At the r²SCAN+rVV10 level, the V_Bi^{0} defect in Na3Sr2CaSb2Bi (space group Amm2, #38) (36-atom cell) shows a net magnetic moment of the simulation cell (spin only) of 1 μB and a largest on-site spin moment of 0.080 μB. According to r²SCAN, the N_Se defect in a sheet of SbSeCl (1 in 10) (remark: doubtful) has a net magnetic moment of the simulation cell (spin only) of 0.500 μB and a largest on-site spin moment of 0.039 μB. At the N12 level, the Si_Al defect (next to 9 Al and 3 Co) in Al2Cu2Co (space group R3m, #160) (1 in 14) (remark: doubtful) shows a net magnetic moment of the simulation cell (spin only) of 4.741 μB. According to rVV10, the V_Sc^{0} defect in TaScO4 (space group P2/m, #10) (24-atom cell) has a net magnetic moment of the simulation cell (spin only) of 3 μB and a largest on-site spin moment of 0.263 μB. At the HSE level, Au substituting for Ti in cubic SrTiO3 (space group Pm-3m) (12.5% Au) (remark: doubtful) shows a net magnetic moment of the simulation cell (spin only) of 0.250 μB and a largest on-site spin moment of 0.139 μB. At the r²SCAN+D3(BJ)-ATM level, the V_Cd^{0} defect (site 2 of 4) in ZnCd2SSe2 (space group Pm, #6) (48-atom cell) (remark: doubtful: the moment doesn't fit the electron count, so bands are partly filled on this k-mesh) shows a net magnetic moment of the simulation cell (spin only) of 1.226 μB and a largest on-site spin moment of 0.205 μB. At the rVV10 level, Lu substituting for Hf in HfZr2S4Se2 (space group P3m1) (1 in 4) (remark: doubtful) shows a net magnetic moment of the simulation cell (spin only) of 0.289 μB and a largest on-site spin moment of 0.022 μB. According to r²SCAN+rVV10, the Zr_Lu defect (site 2 of 2) in ordered LuTa0.5Nb0.5O4 (space group P2, #3) (1 in 4) has a net magnetic moment of the simulation cell (spin only) of 1 μB and a largest on-site spin moment of 0.201 μB. According to r²SCAN, the Ag_Al defect in 2H-AlCuO2 (space group P6_3/mmc, #194) (1 in 8) (remark: doubtful: the moment doesn't fit the electron count, so bands are partly filled on this k-mesh) has a net magnetic moment of the simulation cell (spin only) of 1.627 μB and a largest on-site spin moment of 0.563 μB. According to r²SCAN, the N_O defect in FeK3O2 (space group P4_12_12, #92) (1 in 8) has a net magnetic moment of the simulation cell (spin only) of 13 μB and a largest on-site spin moment of 2.872 μB. According to r²SCAN+D3(BJ), the P_Se defect (site 1 of 2) in NbSe2Br2 (space group C2/m, #12) (1 in 20) has a net magnetic moment of the simulation cell (spin only) of 1 μB and a largest on-site spin moment of 0.349 μB. According to MS1, the Au_Sn defect in chalcopyrite SnZnAs2 (space group I-42d, #122) (10% Au) (remark: doubtful: the moment doesn't fit the electron count, so bands are partly filled on this k-mesh) has a net magnetic moment of the simulation cell (spin only) of 0.749 μB and a largest on-site spin moment of 0.101 μB.